formula & system & functional & remark & ΔIP vs. bare film (bulk VBM reference, mean of both surfaces) [eV] \\
\hline
a free-standing (111) film of 4 cation layers cut from polar orthorhombic (Pca21) ZrO2 & polar axis c, with 1 × (OH⁻ added on the positive face and H⁺ added on the negative face) per 46 Å² cell & one-shot HSE06 on r²SCAN+rVV10 orbitals and geometries & not checked against measurements; sensitive to the arrangement of H & -0.72 \\